Computed values

crystal	case	theory	highest occupied level of the slab (before the step, relative to vacuum) [eV]	lowest unoccupied level of the slab (before the step, relative to vacuum) [eV]
low-cristobalite SiO2(101) surface with 4.9 F per 100 Å²	etch step (*O)SiF3 + ClF3(g) → *OClF2 + SiF4(g) (ClF3 breaking the last Si-O back bond; once the site has reacted with 2 HF), 1.63 nm² cell	r2SCAN+rVV10	-9.17	-2.26